| crystal | case | functional | isotropic HFCC of ⁷Li [MHz] | anisotropic ⁷Li hyperfine constant b (A∥ = a + 2b) [MHz] | ⁷Li quadrupolar coupling constant CQ [MHz] | atomic spin population (Voronoi partitioning) [electrons] |
|---|---|---|---|---|---|---|
| monoclinic gallium oxide | Li–Al complex (Li_Ga–Al_Ga), charge -1, spin 1/2, on the Ga site with 4 O at a mean 1.84 Å and the Ga site with 6 O at a mean 2.00 Å, about C1 symmetry, nucleus: Li with 4 O at 1.83 to 2.05 Å, part of the defect, 2.05 Å from the atom with the most spin | r2SCAN on HSE06 geometries | -3.49 | 2.46 | -0.16 | -0.004 |